Calculated properties

Task: estimate the DFT (PBE) result for rhombohedral KMnCl4 in No. 148.
Answer: density 2.27 g/cm³, energy above competing phases 13 meV/atom and cohesive energy 3.11 eV/atom

Task: estimate the r2SCAN meta-GGA result for Li3SmSb2 in P-3m1.
Answer: density 5.22 g/cm³, energy above competing phases -19 meV/atom and states at Fermi level 0.01 per eV per atom

Q: What does r2SCAN+rVV10 give for monoclinic ordered FrI0.5Br2.5 in No. 12?
A: The density is 5.25 g/cm³ and the energy above competing phases is -2 meV/atom.

Q: What does DFT (PBE) give for hexagonal Ca7Pt3 in No. 186?
A: The density is 4.97 g/cm³, the energy above competing phases is 32 meV/atom, the cohesive energy is 3.69 eV/atom and the states at Fermi level is 0.52 per eV per atom.

Task: estimate the r2SCAN meta-GGA result for tetragonal Nb5GeB2 in No. 140.
Answer: density 8.04 g/cm³, energy above competing phases -37 meV/atom, cohesive energy 6.73 eV/atom and states at Fermi level 0.37 per eV per atom

Q: What does r2SCAN+U give for LiLa2FeO6 in R-3?
A: The density is 6.43 g/cm³ and the energy above competing phases is -29 meV/atom.

Q: What does DFT (PBE) give for triclinic Ni9Ga in No. 2?
A: The density is 8.93 g/cm³, the energy above competing phases is 12 meV/atom, the cohesive energy is 4.65 eV/atom and the states at Fermi level is 1.62 per eV per atom.

Task: estimate the DFT (PBE) result for trigonal BeZrN2 in No. 156.
Answer: density 4.97 g/cm³, energy above competing phases 175 meV/atom and cohesive energy 6.28 eV/atom